First-principles data

Q: What does r2SCAN+SOC give for conduction-band electrons in ordered BeTe0.6Se0.4 in I-4m2, no. 119?
A: The maximum power factor divided by relaxation time at 900 K with a Seebeck coefficient magnitude of at least 100 μV/K is 38 ×10¹⁰ W/(m K² s).

Q: What does DFT (r2SCAN) give for Hf3ZrO8 in P1?
A: The polaron-renormalized electron effective mass is 6.1 m₀ and the h⁺ polaron eff. mass is 5.5 m₀.

Task: estimate the DFT (r2SCAN) result for triiron aluminide in I4/mmm, no. 139.
Answer: C66 30.6 GPa

Q: What does HSE06+SOC give for orthorhombic perovskite barium hafnium sulfide?
A: The 900 K conductivity-to-relaxation-time ratio (undoped) is 5.5e-05 ×10¹⁸ per Ω m s.